First-principles data

## Fe2AsI (space group #99), 2D sheet, 1 layer thick
PBE+D3(BJ) results
mean distance to the nearest neighbour: 2.503 Å
height between the outermost atoms: 3.698 Å
lattice constant a: 3.584 Å

## CsCNS (space group Pnma), (100) surface, 7.9 Å film
r2SCAN meta-GGA results
mean distance to the nearest neighbour: 1.795 Å
distance between the film's outermost nuclei: 7.593 Å
shortest distance between two atoms: 1.185 Å

## TaWS4 (space group #8), 2D sheet, 2L
PBE+D3(BJ) results
mean distance to the nearest neighbour: 2.424 Å
height between the outermost atoms: 9.100 Å
mean spacing of the layers: 5.943 Å

## TiOF (space group R-3m), (0001) surface, 17.3 Å film
GGA-PBEsol results
mean distance to the nearest neighbour: 2.087 Å
distance between the film's outermost nuclei: 16.12 Å
shortest distance between two atoms: 1.990 Å

## α-GeTe (space group R3m), (11-20) surface, 4.2 Å film
GGA-PBE results
mean distance to the nearest neighbour: 2.801 Å
distance between the film's outermost nuclei: 2.203 Å
shortest distance between two atoms: 2.801 Å

## orthorhombic gadolinium scandate, (001) surface, t_film = 8.2 Å
GGA-PBEsol results
mean distance to the nearest neighbour: 2.091 Å
distance between the film's outermost nuclei: 7.095 Å
shortest distance between two atoms: 2.011 Å

## zincblende zinc(II) oxide, (110) surface, t_film = 6.4 Å
GGA-PBEsol results
mean distance to the nearest neighbour: 1.903 Å
distance between the film's outermost nuclei: 4.879 Å
shortest distance between two atoms: 1.858 Å

## pyrite-type nickel disulfide, (001) surface, t_film = 8.3 Å
GGA-PBEsol results
mean distance to the nearest neighbour: 2.158 Å
distance between the film's outermost nuclei: 6.852 Å
shortest distance between two atoms: 2.093 Å

## BiVO4 (BVO) (space group #125), (100) surface, t_film = 5.6 Å
GGA-PBEsol results
mean distance to the nearest neighbour: 1.803 Å
distance between the film's outermost nuclei: 4.645 Å
shortest distance between two atoms: 1.653 Å

## alpha-quartz silicon dioxide (space group #154), (0001) surface, t_film = 11.0 Å
GGA-PBE results
mean distance to the nearest neighbour: 1.603 Å
distance between the film's outermost nuclei: 10.27 Å
shortest distance between two atoms: 1.527 Å

## Ti2Sn (space group #194), (11-20) surface, t_film = 7.0 Å
GGA-PBEsol results
mean distance to the nearest neighbour: 2.757 Å
distance between the film's outermost nuclei: 5.359 Å
shortest distance between two atoms: 2.706 Å

## HgSbSe3, 2D sheet
GGA-PBEsol results
mean distance to the nearest neighbour: 2.536 Å
height between the outermost atoms: 5.252 Å
lattice constant a: 6.585 Å
lattice constant b: 6.692 Å
mean distance from Se to its nearest neighbour: 2.522 Å

## Co2B (space group I4/mcm), (101) surface, 8.0 Å film
GGA-PBEsol results
mean distance to the nearest neighbour: 2.047 Å
distance between the film's outermost nuclei: 6.717 Å
shortest distance between two atoms: 2.007 Å

## Sc2In (space group #194), (10-10) surface, t_film = 8.6 Å
GGA-PBEsol results
mean distance to the nearest neighbour: 2.924 Å
distance between the film's outermost nuclei: 7.237 Å
shortest distance between two atoms: 2.827 Å

## LuNi4P2 (space group #136), (001) surface, t_film = 7.1 Å
GGA-PBEsol results
mean distance to the nearest neighbour: 2.284 Å
distance between the film's outermost nuclei: 5.434 Å
shortest distance between two atoms: 2.180 Å

## C49 titanium disilicide (space group #63), (001) surface, t_film = 5.4 Å
GGA-PBE results
mean distance to the nearest neighbour: 2.495 Å
distance between the film's outermost nuclei: 3.791 Å
shortest distance between two atoms: 2.380 Å

## TaSiC2 (space group #160), (11-20) surface, t_film = 6.4 Å
r2SCAN meta-GGA results
mean distance to the nearest neighbour: 1.884 Å
distance between the film's outermost nuclei: 4.866 Å
shortest distance between two atoms: 1.788 Å

## LuF3 (lutetium trifluoride) (space group #164), (10-10) surface, t_film = 10.1 Å
GGA-PBEsol results
mean distance to the nearest neighbour: 2.192 Å
distance between the film's outermost nuclei: 8.910 Å
shortest distance between two atoms: 2.134 Å

## Ti2O3 (titanium sesquioxide) (space group #167), (0001) surface, t_film = 6.9 Å
DFT-LDA results
mean distance to the nearest neighbour: 1.894 Å
distance between the film's outermost nuclei: 5.563 Å
shortest distance between two atoms: 1.806 Å

## InGaAl2O6 (space group P-3m1), (10-10) surface, 11.0 Å film
GGA-PBEsol results
mean distance to the nearest neighbour: 1.893 Å
distance between the film's outermost nuclei: 10.54 Å
shortest distance between two atoms: 1.732 Å

## In3Ga2As5 (space group #44), (100) surface, t_film = 8.4 Å
r2SCAN meta-GGA results
mean distance to the nearest neighbour: 2.514 Å
distance between the film's outermost nuclei: 7.124 Å
shortest distance between two atoms: 2.426 Å

## TiNbO4 (space group #65), (010) surface, t_film = 10.2 Å
GGA-PBE results
mean distance to the nearest neighbour: 1.949 Å
distance between the film's outermost nuclei: 9.412 Å
shortest distance between two atoms: 1.838 Å

## LiBGeO4 (space group #82), (100) surface, t_film = 4.6 Å
GGA-PBE results
mean distance to the nearest neighbour: 1.540 Å
distance between the film's outermost nuclei: 3.881 Å
shortest distance between two atoms: 1.379 Å

## CoRu, (001) film, about 12 Å thick, with Al for the outermost Ru
GGA-PBEsol results
mean distance to the nearest neighbour: 2.401 Å
height between the outermost atoms: 9.859 Å
distance from a replaced site to the nearest atom of the rest of the film: 2.489 Å